Calculated properties

HSE03 predicts that tetragonal CaMnAsBi in I4/mmm (+4.5% biaxial strain parallel to (001), zero out-of-plane strain) has a net spin moment of 0.00 μ_B/atom.

GGA-PBE predicts that trigonal RuIr2Co3 in P3m1 has a theoretical E_gap of 0.00 eV.

GGA-PBEsol gives Si3GeSn2 in I-4m2 (at 2 GPa) a V/N of 24.3 Å3/atom.

PBE+D3(BJ) predicts that tetragonal CaSrGe2O6 in P4/mmm has a Hill-averaged shear modulus G_H of 118.7 GPa, a Young's modulus (Voigt–Reuss–Hill average) of 285.8 GPa, an elastic tensor component C11 of 288.9 GPa, an elastic tensor component C12 of 98.71 GPa, an elastic tensor component C13 of 94.92 GPa and an elastic tensor component C33 of 291.2 GPa.